Computed values

ZnHg3Se4 in Amm2, No. 38; DFT-r2SCAN; V/N: 27.7 Å³ per atom
cesium hexafluoroaurate in R-3m, No. 166, biaxially strained by +0.5% in the (0001) plane; DFT-r2SCAN; V/N: 18.7 Å³ per atom